When Ga6N2P2SbAs (No. 1) is calculated with DFT (LDA), the density of states within about 0.4 eV of the Fermi level is 0.070 states/eV per atom.
We ran DD-RSH-CAM on GaAl2PAs2 (No. 119) (under biaxial strain of +3.6% in the (001) plane, other dimensions fixed) and found that its theoretical band gap is 1.73 eV.
When Fe3N2 (No. 139) (under uniaxial strain of +1.5% in the [100] direction, other dimensions fixed) is calculated with PBEsol+SOC (remark: not the ground state), the theoretical band gap is 0.00 eV.
We ran DFT-r2SCAN on HfTaC2 (P4/mmm) and found that its density of states within about 0.2 eV of the Fermi level is 0.246 states/eV per atom and its mean Fermi velocity is 8.646 10⁵ m/s.
We ran PET-OMat-S (machine-learned potential) on GdIr2Ga2 (No. 139) (+2% axial strain in the [001] direction) and found that its lowest optical phonon at the zone centre (negative if imaginary) is 61.15 cm⁻¹.
We ran PET-OMAD-S (machine-learned potential) on GaO (No. 71) and found that its volume is 13.5 Å³ per atom.
We ran DFT-PBEsol on Hf2CuRh (No. 123) (remark: without LO-TO splitting) and found that its top optical phonon is 161 cm⁻¹.
When W2MoGeC4 (No. 156) (biaxially strained by +1% in the (11-20) plane) is calculated with PET-OMat-S (machine-learned potential), the energy relative to the unstrained cell is 2.319 meV/atom and the mean in-plane stress, positive in tension is 3.023 GPa.